Simulation summary

DFT-r2SCAN gives CaP3 (calcium triphosphide) [P-1] a P–P nearest-neighbor distance of 2.18 Å and a Ca–P nearest-neighbor distance of 2.91 Å.
DFT-r2SCAN gives a (10-11) slab of Au2 La1 [P6/mmm] (top layer Au, then La) an E_vac − EF of 3.29 eV.
DFT-r2SCAN gives the (001) surface of NdPd2Si2 [I4/mmm] (ending in Nd over Si and, on the other side, ending in Si over 2 Pd) a mean surface energy γ of 1.66 J m⁻² and an average tensile surface stress (τ11 + τ22)/2 of 0.4 N/m.
DFT-r2SCAN gives the copper–indium complex (Cu_Ga–In_Ga) in GaAs (gallium arsenide) a relative energy of the most stable configuration found at 5.67 Å separation (q = -2, closest pair set to zero) of -0.01 eV.
r2SCAN with HSE06 band edges gives an ytterbium dopant on a silver site (Yb_Ag) in Ag1 Al1 S4 Zn2 [I-42m] a trap level Et − Ev (2+/+) of 0.65 eV, a trap depth Ec − Et (2+/+) of 2.44 eV, a trap level Et − Ev (+/0) of 3.04 eV and a trap depth Ec − Et (+/0) of 0.04 eV.
r2SCAN+rVV10 with HSE06 band edges predicts that an iron dopant on a lead site (Fe_Pb) in galena (lead(II) sulfide) [Fm-3m] has a zero-phonon line for hole capture in charge state 0 of 0.41 eV, a reorganization energy for hole capture by the q = 0 defect of 0.30 eV, a mean energy of the phonons coupled to hole capture by a centre of charge 0 of 25 meV, a lower bound on the Huang–Rhys factor S for hole capture in charge state 0 of 12.0 and a classical activation energy for non-radiative capture of a hole by the defect with charge 0 of 0.01 eV.
DFT-r2SCAN gives the (110) surface of Ca4Rh3H12 [Im-3m] (ending in 2 H over Ca2Rh2H2) an E_vac − EF of 3.84 eV.
DFT-r2SCAN predicts that the (-112) surface of Hf3TiO8 [P-1] (ending in 2 O over 3 O) has a half the trace of the surface stress tensor (tensile positive) of 3.3 N/m.
DFT-r2SCAN gives a self-trapped electron in MgZrIrIn [F-43m] (remark: no self-trapped carrier was found) a self-trapping energy EST of 0.00 eV.
PBE0 predicts that the magnesium–hydrogen complex (Mg_Si–H_i) in alpha-quartz silica (remark: Mg_Si–H_i(-3) is lower with its parts further apart; the host may rearrange around Mg_Si–H_i(-3); Mg_Si–H_i(-3) may not be converged) has a trap level Et − Ev (-/3-) of 7.96 eV.
DFT-r2SCAN predicts that a neutral Gd vacancy in Gd3Al5O12 [Ia-3d] (Gd-rich) has an unrelaxed defect formation energy of 15.35 eV and a change in net magnetisation of 4 μ_B.
r2SCAN with HSE06 band edges gives a barium dopant on an yttrium site (Ba_Y) in cubic yttria [Ia-3] (Wyckoff position 8a (0, 0, 0)) (remark: further charges may be stable) a zero-phonon line (ZPL) for electron capture at q = 0 of 4.51 eV, a dFC (electron capture, initial charge state 0) of 1.18 eV, an average phonon energy ⟨ħω⟩ for electron trapping at a defect of charge 0 of 52 meV, a lower bound to the Huang-Rhys S factor for electron capture at a centre in charge state 0 of 22.8, a classical barrier for nonradiative electron capture in the 0 charge state of 2.36 eV and a peak photon energy emitted if electron capture by the 0 charge state is radiative of 3.33 eV.